DFT results

We ran WC on rhombohedral Li2HCl (space group R-3m, No. 166) (+1% biaxial strain in the (0001) plane) (remark: without LO-TO splitting) and found that its highest phonon wavenumber at q = 0 (without LO–TO splitting) is 742 1/cm. When Sc2Sn2O7 (space group C2/m) is calculated with SevenNet-0 (machine-learned potential) (remark: without LO-TO splitting), the highest phonon wavenumber at q = 0 (without LO–TO splitting) is 914 1/cm. We ran PET-OMAD-S (machine-learned potential) on tetragonal Sr2PtAuZn12 (space group I4/mmm, No. 139) (remark: without LO-TO splitting) and found that its highest phonon wavenumber at q = 0 (without LO–TO splitting) is 200 1/cm. We ran PET-MAD-S 1.6 (machine-learned potential) on HgSbTe2 (space group Amm2) (remark: without LO-TO splitting) and found that its highest phonon wavenumber at q = 0 (without LO–TO splitting) is 137 1/cm. When Pd2Ga (space group C2/m) is calculated with DFT (PBEsol) (remark: without LO-TO splitting), the highest phonon wavenumber at q = 0 (without LO–TO splitting) is 230 1/cm. When tetragonal EuCo4As3 (space group P4/mmm, No. 123) is calculated with DFT (PBEsol) (remark: without LO-TO splitting), the highest phonon wavenumber at q = 0 (without LO–TO splitting) is 319 1/cm. When La2GaTe (space group R-3m) is calculated with DFT (PBEsol) (remark: without LO-TO splitting), the highest phonon wavenumber at q = 0 (without LO–TO splitting) is 159 1/cm. We ran PET-OMAD-S (machine-learned potential) on rhombohedral Cs3Rb2AuSbP (space group R3m, No. 160) (remark: without LO-TO splitting) and found that its highest phonon wavenumber at q = 0 (without LO–TO splitting) is 309 1/cm. When monoclinic RbNaO6 (space group C2/m, No. 12) is calculated with MACE-MPA-0 (machine-learned potential) (remark: doubtful: it relaxed to a cell whose proportions differ from the given one's by over 8%; without LO-TO splitting), the highest phonon wavenumber at q = 0 (without LO–TO splitting) is 1282 1/cm. When tetragonal Ag7Ni2 (space group I4/mmm, No. 139) is calculated with PET-OMat-S (machine-learned potential) (remark: without LO-TO splitting), the highest phonon wavenumber at q = 0 (without LO–TO splitting) is 204 1/cm. When tetragonal Rb2CsNbO4 (space group I-42m, No. 121) is calculated with SevenNet-0+D3(BJ) (machine-learned potential) (remark: without LO-TO splitting), the highest phonon wavenumber at q = 0 (without LO–TO splitting) is 782 1/cm. When monoclinic KrF3 (space group P21/c, No. 14) (at 0.5 GPa) is calculated with rVV10 (remark: without LO-TO splitting), the highest phonon wavenumber at q = 0 (without LO–TO splitting) is 550 1/cm. When rhombohedral NaSc2BiO6 (space group R3, No. 146) is calculated with SevenNet-0 (machine-learned potential) (remark: without LO-TO splitting), the highest phonon wavenumber at q = 0 (without LO–TO splitting) is 608 1/cm. We ran DFT (LDA) on cubic BaMg2La (space group Fm-3m, No. 225) (remark: without LO-TO splitting) and found that its highest phonon wavenumber at q = 0 (without LO–TO splitting) is 183 1/cm. We ran PET-OMat-S (machine-learned potential) on cubic LiScPdNi (space group F-43m, No. 216) (remark: without LO-TO splitting) and found that its highest phonon wavenumber at q = 0 (without LO–TO splitting) is 382 1/cm. We ran PET-OMat-S (machine-learned potential) on cubic Pt7Ag (space group Fm-3m, No. 225) (remark: without LO-TO splitting) and found that its highest phonon wavenumber at q = 0 (without LO–TO splitting) is 205 1/cm. When cubic Pd6Ag2B (space group Fm-3m, No. 225) is calculated with DFT (PBEsol) (remark: without LO-TO splitting), the highest phonon wavenumber at q = 0 (without LO–TO splitting) is 561 1/cm. When TaPt2Ni (space group Pmmn) is calculated with DFT (PBEsol) (remark: without LO-TO splitting), the highest phonon wavenumber at q = 0 (without LO–TO splitting) is 209 1/cm. We ran r2SCAN+D3(BJ) on C29H23OP (space group Cc) (at 2 GPa) (remark: without LO-TO splitting) and found that its highest phonon wavenumber at q = 0 (without LO–TO splitting) is 3264 1/cm. We ran PET-OMAD-S (machine-learned potential) on tetragonal MoWS6 (space group P4mm, No. 99) (remark: without LO-TO splitting) and found that its highest phonon wavenumber at q = 0 (without LO–TO splitting) is 528 1/cm. When tetragonal LaNi2N4 (space group I41/a, No. 88) is calculated with DFT (PBEsol) (remark: without LO-TO splitting), the highest phonon wavenumber at q = 0 (without LO–TO splitting) is 679 1/cm. When tetragonal Pd2AgGe (space group P4/mmm, No. 123) is calculated with DFT (PBEsol) (remark: without LO-TO splitting), the highest phonon wavenumber at q = 0 (without LO–TO splitting) is 210 1/cm. We ran PET-OMat-S (machine-learned potential) on tetragonal BaEu4Y4 (space group I4/mmm, No. 139) (remark: without LO-TO splitting) and found that its highest phonon wavenumber at q = 0 (without LO–TO splitting) is 107 1/cm. When IrAu7 (space group Fm-3m) is calculated with SevenNet-l3i5 (machine-learned potential) (remark: without LO-TO splitting), the highest phonon wavenumber at q = 0 (without LO–TO splitting) is 132 1/cm.